DFT results

[DFT-HSE06] AlCeSrS4 (P21/m, No. 11): calculated smallest direct band-gap energy Eg,dir = 2.92 eV
[r2SCAN+U] WMnMg2O6 (R3, No. 146): calculated smallest direct band-gap energy Eg,dir = 2.49 eV, calculated Eg^SOC = 2.32 eV
[DFT-HSE06] Na2Mn(CO3)(PO4) (P21/m): calculated smallest direct band-gap energy Eg,dir = 2.68 eV
[r2SCAN+rVV10] BiAsS3 (Pnma, No. 62): calculated smallest direct band-gap energy Eg,dir = 0.89 eV, calculated Eg^SOC = 0.35 eV
[DFT-HSE06] K2S2 (P-62m): calculated smallest direct band-gap energy Eg,dir = 2.95 eV, calculated Eg^SOC = 2.55 eV
[DFT-HSE06] KCe2Br6 (C2/m): calculated smallest direct band-gap energy Eg,dir = 0.75 eV
[DFT-HSE06] V2FeO6 (P21/c, No. 14): calculated smallest direct band-gap energy Eg,dir = 2.27 eV
[DFT-HSE06] CuRb2Br4 (P4/mmm, No. 123): calculated smallest direct band-gap energy Eg,dir = 2.27 eV
[DFT-HSE06] SnGaInF6 (P3m1, No. 156): calculated smallest direct band-gap energy Eg,dir = 4.01 eV, calculated Eg^SOC = 3.80 eV, calculated direct band gap with SOC = 3.93 eV
[r2SCAN+rVV10] PdRb5O2I (P4/mmm, No. 123): calculated smallest direct band-gap energy Eg,dir = 0.55 eV, calculated Eg^SOC = 0.40 eV
[DFT-HSE06] SnGa4Sb2Se (I-42m, No. 121): calculated smallest direct band-gap energy Eg,dir = 0.67 eV, calculated Eg^SOC = 0.53 eV, calculated direct band gap with SOC = 0.53 eV
[DFT-HSE06] AlGaHgSe4 (I-4, No. 82): calculated smallest direct band-gap energy Eg,dir = 2.07 eV, calculated Eg^SOC = 1.93 eV, calculated direct band gap with SOC = 1.93 eV